DFT results

DFT-HSE06 gives a regular As-As bond near the interface of Al2O3 on As-terminated In0.5Ga0.5As(001) (1.2 Å into the In0.5Ga0.5As from interface 1, the upper As-terminated (001) face of In0.5Ga0.5As against Al2O3, at a site bonded to 1 As + 1 Ga + 1 In) (remark: one site in one model) a shortest distance across the site, As-As (charge state +1) of 4.29 Å.